[HSE06 hybrid DFT] single N-for-O substitution in an amorphous InGaZnO₄ model obtained by cooling at 3 K ps⁻¹, at an O site originally bonded to Ga at 1.85 Å, Zn at 1.97 Å, Zn at 2.14 Å, In at 2.21 Å (remark: a learned potential made the glass; not checked against measurements, and a related check on crystals missed; one site in one model): reaction energy for filling the oxygen vacancy with ½N₂ (charge state 0 → -1, Fermi level at the CBM, negative if favorable) = -0.15 eV, reaction energy for filling the oxygen vacancy with ½N₂ (charge state +2 → -1, Fermi level at the CBM, negative if favorable) = -0.30 eV